Computed values

* Al2Ga2PAs3 (Cm): DFT-PBEsol formation energy from the elements -0.4 eV per atom
* CsBaI3 (Pm-3m): DFT-PBE formation energy from the elements -1.8 eV per atom